Simulation summary

According to the study of a defect (r2SCAN, against HSE06's band edges, with one trapped carrier's self-interaction removed), interstitial F in Ca2Al2Sn2O9 in Pbcn has a defect formation energy at mid-gap under the most favorable growth conditions of 2.51 eV and a mid-gap formation enthalpy ΔHf of the F interstitial (Δμ_F = 0 relative to the element) of -0.89 eV. According to the study of a defect (r2SCAN, against HSE06's band edges), an interstitial Co atom (Coᵢ) in SnIn₂O₅ in No. 62 has a defect formation energy at mid-gap under the most favorable growth conditions of -1.59 eV and an energy to form the interstitial from its elemental reservoir at a mid-gap Fermi level of -1.59 eV.